Crystal & Space group & Case & Theory & Remark & Result & lab value \\
\hline
Cu1 Ga4 Ni5 & P4/mmm & biaxial ε∥ = -2.4%, (001) plane & r2SCAN & - & (001) out-of-plane strain 4.174 % & - \\
Pb7Se3Te4 & R-3m & -1.6% uniaxial strain along [0001] & r2SCAN & - & theoretical E_gap 0.81 eV & - \\
As1 B4 Bi1 Sb2 & Amm2 & biaxial ε∥ = +1.6%, (001) plane & HSE06 & - & optical absorption threshold at 10 per micron 3.128 eV; reflectance at 589 nm 30.04 %; n(589 nm) 3.425; imaginary part of the refractive index at 589 nm 0.036; n(193 nm) 2.331; imaginary part of the refractive index at 193 nm 3.143 & - \\
vacancy-ordered double perovskite cesium titanium(IV) iodide & - & - & HSE06 & - & theoretical E_gap 1.85 eV & band gap = 1.02 eV \\
B1 Cd1 H5 & C2/c & -1.5% biaxial (001) strain at constant perpendicular cell length & LDA & - & electron band mass 0.55 m₀ & - \\
Y3MnAl3Ga2 & P-62m & - & MACE-MPA-0 (machine-learned potential) & - & B0 77 GPa & - \\
In6 Rh4 Sc3 Zr3 & Amm2 & - & vdW-DF-C09 & - & N(E) within ~0.4 eV of EF 0.598 states/eV per atom & - \\
Ta5 Ti3 & Im-3m & - & optB86b-vdW & - & theoretical E_gap 0.00 eV & - \\
TaMnNi2 & I4/mmm & - & r2SCAN & - & magnetic moment 0.73 μB per atom & - \\
Fe2 Mn1 & Immm & - & MEAM (force field) & not the ground state & minimum optical phonon frequency ω_min at the Γ point (imaginary modes negative) 140.1 cm⁻¹ & - \\
N2 Nb1 Y1 & P3m1 & 12% unlike-species pairs, P3m1 ordering & r2SCAN & - & N(E) within ~0.4 eV of EF 0.302 states/eV per atom; E − E(P63/mmc ordering) 221.8 meV atom⁻¹ & - \\
Zn2SeS & P-4m2 & - & r2SCAN & - & average volume per atom 21.1 Å^3/atom & - \\
Al1 Cd4 O7 Sc1 & P6₃/mmc & - & rSCAN & doubtful: it includes the strain energy of another functional's geometry & formation energy from the elements -2.01 eV atom⁻¹ & - \\
germania & Ama2 & - & DD-RSH-CAM & - & optical absorption threshold at 10 per micron 8.932 eV; reflectance at 589 nm 3.849 %; n(589 nm) 1.488; imaginary part of the refractive index at 589 nm 0.000; n(193 nm) 1.586; imaginary part of the refractive index at 193 nm 0.000 & GeO2 (amorphous): refractive index = 1.607 (at 589 nm) \\
Cr1 Hf6 Os1 Ru4 & Immm & - & HSE06 & - & magnetic moment 0.16 μB per atom & - \\
Au5 Pt1 & P-62m & -3% axial strain in the [1-100] direction & r2SCAN & doubtful & strain energy Es 8.475 meV atom⁻¹ & - \\